Calculated properties

| Compound | System | Functional | Remark | Aluminum-27 nuclear quadrupole coupling eQV_zz/h [MHz] | N↑ − N↓ in the atom's Voronoi cell [electrons] |
|---|---|---|---|---|---|
| sapphire (alumina) | Ge-C pair (GeAl–CO), charge 0, spin 1/2, about C1 symmetry, nucleus: Al with 5 O at 1.88 to 2.03 Å and 1 C at 1.91 Å, 1.91 Å from the atom with the most spin | PBEsol on HSE06 geometries | - | -12.9 | 0.011 |
| 2H-aluminum nitride | Co substitutional on Al (CoAl), charge 0, spin 2, about Cs symmetry, nucleus: Al with 4 N at 1.88 to 1.90 Å, 3.12 Å from the atom with the most spin, mean of 2 alike | PBEsol on HSE06 geometries | not a gapped ground state in this method | 1.33 | 0.013 |